α-cristobalite SiO2(101) with 4.9 single silanols per nm², reaction O-Si(OEt)3* + H2O2 → O-Si(OEt)2(OOH)* + EtOH (co-reactant's ligand exchange; following O-H* + Si(OEt)4 → O-Si(OEt)3* + EtOH; the grafted Si is bonded to one O of the surface), 1.63 nm² cell by r2SCAN+rVV10 -> ΔE<sub>ZPE</sub> for the forward barrier from the adsorbed state -0.02 eV, ZPE correction to the TS energy (relative to separated reactants) 0.06 eV, ΔZPE_ads (pre-reaction state) 0.08 eV, reaction zero-point energy change ΔZPE (infinitely separated reactants to infinitely separated products) 0.01 eV
otherwise clean Ge(001)-2×1, reaction CH3* + H* → CH4(g) (recombinative desorption) at facing atoms of two dimer rows (Ge-CH3 and Ge-H), 2.56 nm² cell by r2SCAN+rVV10 -> ZPE contribution to the activation energy -0.06 eV, zero-point energy correction to the reaction energy to the separated products 0.02 eV
β-Si3N4(0001) with 6.0 NH2 and 6.0 NH per nm², reaction N-Ti(NH2)2(NMe2)* + NH3 → N-Ti(NH2)3* + HNMe2 (co-reactant's ligand exchange; following N-H* + Ti(NMe2)4 → N-Ti(NMe2)3* + HNMe2 and then N-Ti(NMe2)3* + NH3 → N-Ti(NH2)(NMe2)2* + HNMe2 and then N-Ti(NH2)(NMe2)2* + NH3 → N-Ti(NH2)2(NMe2)* + HNMe2; the grafted Ti is bonded to one NH of the surface), 1.50 nm² cell by r2SCAN+rVV10 -> ΔE<sub>ZPE</sub> for the forward barrier from the adsorbed state -0.16 eV, ZPE correction to the TS energy (relative to separated reactants) -0.05 eV, ΔZPE_ads (pre-reaction state) 0.11 eV, reaction zero-point energy change ΔZPE (infinitely separated reactants to infinitely separated products) 0.07 eV
H-covered 4H-SiC(0001) with bilayer steps, apart from the reacting sites, reaction H(g) + SiH2Cl* → SiH2* + HCl(g) (abstraction by a radical) at a surface C atom at a step's edge, H on an adjacent C, 2.62 nm² surface cell by r2SCAN+rVV10 -> zero-point correction to E<sub>a</sub> from the adsorbed state -0.01 eV, ZPE correction to the transition state energy, referenced to the separated reactants 0.03 eV, zero-point vibrational contribution to ΔE<sub>ads</sub> in the pre-reaction state 0.04 eV, change in the reaction energy on including ZPE, for separated reactants going to separated products 0.09 eV